Simulation summary

Pt2Ga3 (P-3m1), on the lattice of Ni2Ga3 by PBEsol → density of states within about 0.2 eV of the Fermi energy 0.172 states/eV per atom, Drude ħω_p (rms average over x, y and z) 6.060 eV, bare in-plane plasma frequency ω_p,ab 6.657 eV, c-axis Drude plasma frequency 4.642 eV, ⟨ρλ⟩ (orientational average) 14.71 10⁻¹⁶ Ω m², ab-plane ρ × λ 12.27 10⁻¹⁶ Ω m²
tetragonal AuPt (No. 123) by PET-OMAD-S (machine-learned potential) → bulk elastic modulus 218 GPa
trigonal Ga₂NP (No. 156) by PET-OMAD-S (machine-learned potential) → bulk elastic modulus 108 GPa
hexagonal diamond Si (P63/mmc), +3% biaxial strain in the (10-10) plane, other dimensions held by PBE → ΔE vs. the undeformed cell 24.22 meV atom⁻¹, average in-plane stress (tensile positive) 5.919 GPa